First-principles data

Ba4Ta2O9 in P63/m, W on Ta's site
functional: r2SCAN with HSE06 band edges
remark: further charges may be stable
charge-state transition level (0/+) referenced to the VBM: 4.19 eV
charge-state transition level (0/+) under the CBM: 1.40 eV
charge-state transition level (−/0) referenced to the VBM: 4.64 eV
charge-state transition level (−/0) under the CBM: 0.95 eV

amorphous Ta2O5, interstitial Ag, mean over sites
functional: HSE06
remark: this method failed its lab check; a learned potential made the glass; the carrier often lies away from the defect
charge-state transition level (2+/3+) referenced to the VBM: 1.36 eV
charge-state transition level (2+/3+) under the CBM: 3.52 eV
charge-state transition level (+/3+) referenced to the VBM: 1.18 eV
charge-state transition level (+/3+) under the CBM: 3.71 eV

ordered GaAs0.875P0.125 in F-43m, As(i)
functional: HSE06
charge-state transition level (0/+) referenced to the VBM: 0.37 eV
charge-state transition level (0/+) under the CBM: 1.13 eV

tristrontium tungstate in R-3, C(O), site 18f at 0.03 0.18 0.41
functional: r2SCAN with HSE06 band edges
remark: further charges may be stable
charge-state transition level (3+/4+) referenced to the VBM: 0.76 eV